Calculated properties

a shorted capacitor of wurtzite Al0.75Y0.25N (0001) between Zr-ended ZrB2(0001) electrodes, 8 cation planes thick, ordered alloy with zigzag chains of the rarer cation, AlB2-type ZrB2 strained to fit the film, abrupt single-domain model, at the interface that the polarization points toward
functional: r2SCAN+rVV10
remark: not checked against measurements; the electrode is strained by up to 5.6%
areal density of contacts from the film's Y to the electrode's Zr: 8.1 per nm²
shortest length of contacts from the film's Y to the electrode's Zr: 3.34 Å
mean length of contacts from the film's Y to the electrode's Zr: 3.34 Å